bare Al(111), ordered monolayer of the phosphonic acid C2H7O3P (R-PO(OH)2 → RPO3H* + ½ H2, R = ethyl), 4.84 molecules per nm², 1 per cell; r²SCAN+rVV10 on rev-vdW-DF2 geometries (remark: this kind of calculation missed its lab check; such changes were mostly too negative; a thicker slab binds a little more weakly); ΔΦ -2.27 eV
iridium oxide in P42/mnm, substitutional In on the Ir site, rich limits from the elemental reference phases or the onset of spontaneous vacancy formation, neglecting secondary compound phases; RPBE on r²SCAN geometries (remark: not checked against measurements); defect formation energy of dissolved In, Ir-rich chemical potentials, bulk In reference -1.42 eV; defect formation energy of dissolved In, O-rich chemical potentials, bulk In reference -3.24 eV
3C-SiC in F-43m, Sn on C's site, charge +2, 2 unpaired electrons, no free-carrier scattering, 1e20 defects/cm³, 300 K, relaxation-time approximation; r²SCAN + T-matrix and Boltzmann transport (remark: this method missed its lab check on dopants that give free carriers; the defect's scattering is probably a little low; leaves out scattering by the defect's spin or reorientation; may not be converged in the phonon mesh; rough, as its electronic state depends on the k-points); frequency up to which the spectral thermal conductivity integrates to 50% of κ_lat 1.9 THz; MFP at the 50% point of the phonon thermal conductivity accumulation function 2100 nm
interstitial C near the interface of SiO2 on 4H-SiC(1-100), 0.6 Å into the amorphous SiO2 from interface 2, bonded to 1 C + 1 O at charge +2, bonded to 1 C + 2 Si at charge -2; HISS (remark: one site in one model; one charge is only metastable; not converged with the cell's size; the same calculation in HSE06 missed its lab check); thermodynamic transition level ε(-1/-2) relative to the 4H-SiC valence band maximum 3.98 eV
magnesium oxide in Fm-3m, substitutional Ti on the Mg site neighboring an O vacancy, charge 0, spin 1, about C4v symmetry, nucleus: Ti with 5 O at 2.14 to 2.27 Å, part of the defect and with the most spin; r²SCAN on HSE06 geometries (remark: not checked against measurements); e²qQ/h of ⁴⁷Ti -27.9 MHz
W2N in I41/amd, Ni on N's site; r2SCAN; net Bader charge of nickel -0.91 e; local magnetic moment on Ni 0 μB; relaxation volume ΔV_rel 10.4 Å^3; nearest Ni–W separation 2.17 Å
second intermediate in the aqueous oxidation of the Ge-Si bond of Ge(SiH3)2(OH)-SiH3 (a cluster model of SiGe) by H2O2 with HF, 3 further explicit waters, etchant at 1 mol/L, its parts already together, multistep oxidation; at this point: with the bond broken and nothing in its place; B3LYP-D4/C-PCM; distance between the central Ge and the leaving Si 3.956 Å
amorphous phase of In-Ga-Zn-O with 2:1:3 cation stoichiometry, O atom (bonded to 1 In, 2 Ga and 1 Zn; 2.76 Å from the defect) at interstitial H (charge -1; as a hydroxyl; nearest metals Zn at 2.4 Å, Ga at 2.5 Å, Ga at 2.5 Å, Ga at 2.6 Å and Zn at 3.3 Å); r2SCAN (remark: not checked against measurements; a learned potential made the glass; metals trap two of the electrons, and in HSE06 such forms are almost never as stable as charge +1; includes a lasting rearrangement of the glass; without the cell's charged background, about 0.2 eV higher per unit of positive charge; with the core hole its sign may differ); initial-state O 1s core-level shift (CLS) from the mean O binding energy in the defect-free film 0.58 eV; initial-state oxygen 1s core-electron binding energy minus that of the same atom without the defect -0.37 eV
ordered Hf0.5Zr0.5O2 in Pc, substitutional Sr on the Hf site neighboring substitutional W on the Hf site, polar orthorhombic phase, Hf and Zr in alternate (001) planes, charge +1, spin 1/2, about C1 symmetry, nucleus: O with 1 O at 2.08 Å, 2 Zr at 2.20 to 2.33 Å and 2 Hf at 2.21 to 2.24 Å, 2.08 Å from the atom with the most spin; DD-PBE0 on HSE06 geometries (remark: this charge is never the stable one); isotropic hyperfine parameter a for ¹⁷O -69.5 MHz; anisotropic ¹⁷O hyperfine coupling constant b (A∥ = a + 2b) -58.8 MHz; nuclear quadrupole coupling constant of ¹⁷O -5.40 MHz; Voronoi atomic spin population ρ 0.357 electrons
gaseous Cr(CO)5(NCMe)⁻, doublet, in loosely held pieces, anion of: (acetonitrile)pentacarbonylchromium; ωB97X-D3(BJ); minimum internuclear distance r_min(Cr–C) 1.816 Å; Cr–N separation 6.555 Å
(101)-oriented alpha-cristobalite SiO2 with 4.9 Q3 Si-OH surface sites per nm², band of the Si-O stretch of OH bonded to Si (mixed with the motion of the slab's own bonds; the lower in wavenumber of 2 such; 2 modes per cell) at the reacting site before the step O-HfCl3* + O → O-HfOCl2* + Cl (earlier: HfCl4 binds at O-H and loses Cl as HCl), simulation cell of 1.6 nm²; r²SCAN+rVV10 (remark: not checked against measurements); infrared intensity per cell for polarization perpendicular to the surface 160 km/mol
amorphous phase of In-Ga-Zn-O with 1:3:6 cation stoichiometry, Zn atom (bonded to 5 O; 3.82 Å from the defect) at interstitial H (charge +1; as a hydroxyl; nearest metals Ga at 2.4 Å, Zn at 2.6 Å, Zn at 2.6 Å, Ga at 2.8 Å and Zn at 3.1 Å); r2SCAN (remark: such values missed their lab check; a learned potential made the glass); zinc-67 quadrupolar coupling C_Q -27.2 MHz; electric field gradient asymmetry parameter 0.43
BP (F-43m) with Ge on 3.12% of the P sites (1.3×10²¹ cm⁻³), periodic array of neutral dopants, at the undoped r2SCAN lattice, no spin-orbit coupling; HSE06 on r²SCAN geometries (remark: not checked against measurements); ΔE_VBM (doped minus undoped, host cores aligned) 0.235 eV; VBM spectral weight 92 %; percentage contribution of germanium to the valence band maximum (VBM) 5.8 %; ΔEC on doping (host-core aligned) 0.074 eV; retained spectral weight at the conduction band minimum (CBM) 99 %; fraction of the conduction band edge state on germanium 1.1 %
Co_i in amorphous TiSi2O6, q = +2, cell-to-cell mean; DD-PBE0 on r²SCAN geometries (remark: not checked against measurements; a learned potential made the glass); energy barrier to migrate 10 Å from the most stable site 1.63 eV
wurtzite gallium nitride in P63mc, substitutional Ca on the Ga site neighboring substitutional Cd on the Ga site, charge +1, spin 3/2, about C1 symmetry, nucleus: Ga with 4 N at 1.91 to 1.94 Å, 5.45 Å from the atom with the most spin; HSE06 (remark: a state with opposed spins is lower; the ground state is unsure); CQ(⁶⁹Ga) 10.7 MHz; asymmetry parameter η 0.46; Voronoi atomic spin population ρ -0.006 electrons; local s-channel spin population (PAW-sphere projection) -0.005 electrons; site-projected net spin of p character (PAW sphere) -0.011 electrons; Nd↑ − Nd↓ in the atom's PAW sphere 0.009 electrons
Os in P63/mmc, dissolved Li; optB86b-vdW on r²SCAN geometries (remark: the same calculation in r2SCAN missed its lab check on differences between solutes); Q_vac (equilibrium, from the most stable site) 5.76 eV
cuprite cuprous oxide, H interstitial defect, charge +1, Cs symmetry, local vibrational mode: the 2nd highest of 6 found about its light atoms, a bend or wag of H across its bond to O; HSE06 at r²SCAN's lattice (remark: the structure may be metastable in r2SCAN); harmonic frequency ω 864 cm⁻¹
near-interface titanium interstitial in SiO2/Si(001) model 2, 1.0 Å into the Si from interface 1, bonded to 3 O + 1 Si at charge +2, bonded to 3 O + 1 Si at charge -1; TASK (remark: one site in one model; one charge is only metastable); 0/-1 trap level above the silicon valence band edge 1.08 eV
a Se vacancy with added F near the interface of amorphous Al2O3 on monolayer WSe2, 1.6 Å into the monolayer WSe2 from interface 1; HISS (remark: one site in one model; includes a wider rearrangement of the stack; not checked against measurements); E_pass with F2 molecules, EF at midgap of monolayer WSe2, negative means exothermic -4.52 eV; passivation reaction energy (negative if exothermic) from HF, releasing 1/2 H2 (Fermi level at mid-gap of monolayer WSe2) -1.48 eV
quartz-type germanium dioxide, substitutional Al on the Ge site neighboring substitutional Si on the Ge site, charge 0, spin 1/2, about C1 symmetry, nucleus: Al with 4 O at 1.70 to 1.87 Å, part of the defect, 1.87 Å from the atom with the most spin; PBEsol on HSE06 geometries (remark: HSE06, which gave the structure, may spread the hole too far); ²⁷Al quadrupolar coupling constant 13.4 MHz; Voronoi atomic spin population ρ -0.010 electrons
gaseous GeCpMe3, name: (cyclopentadienyl)trimethylgermane; G0W0@ωB97X-D3(BJ)//ωB97X-D3(BJ); EB of occupied level 1 (numbered from the HOMO, degenerate levels grouped) 8.2 eV; EB of occupied level 2 (numbered from the HOMO, degenerate levels grouped) 9.3 eV; EB of occupied level 3 (numbered from the HOMO, degenerate levels grouped) 10.6 eV; EB of occupied level 4 (numbered from the HOMO, degenerate levels grouped) 11.8 eV; EB of occupied level 5 (numbered from the HOMO, degenerate levels grouped) 12.7 eV; EB of occupied level 6 (numbered from the HOMO, degenerate levels grouped) 13.5 eV
the reaction Ir(hfac)(CO)2* → Ir(CF3C(O)CC(CF3)O)(CO)2* + H* on Ir(111) precovered with 5.6 NH per nm², 1.61 nm² cell, hfac: hexafluoroacetylacetonate; optB88-vdW//rev-vdW-DF2 (remark: the same calculation in rev-vdW-DF2 missed its lab check on clean surfaces' barriers; the layer rearranges into a lower form than its reference; the layer has a lower arrangement that the search missed; the barrier may be too high, as the path starts above the reactants' lowest state; counts from the reactant's rearranged layer; the top may be too high, as its layer is in a higher form than the reactant's; the search may have missed a lower arrangement of the layer); activation barrier relative to the adsorbed reactant 2.14 eV
gaseous CMe2, name: dimethylcarbon; G0W0@ωB97X-D3(BJ)//ωB97X-D3(BJ) (remark: not checked against measurements; a ground state's spin is unsure); EB of occupied level 7 (numbered from the HOMO, degenerate levels grouped) 23.0 eV; EB of occupied level 8 (numbered from the HOMO, degenerate levels grouped) 25.5 eV
Co(0001) (clean surface), surface Co atom (bonded to 9 Co, and to Cl and In of the adsorbate; 0.1 Å above the adsorbate-free surface's top heavy atom) beside reacted InCl3 (split into In (on Co) and 3 × Cl (on Co)), θ = 1.19 nm⁻²; RPBE ΔSCF on r²SCAN+rVV10 geometries (remark: its lab check passed, but had no case like this; its calibration, in a metal, may not carry over; other products may be lower; about the mean of a spin-split line); Co 2p3/2 BE (vs. EF, one-point calibration to experiment) 778.09 eV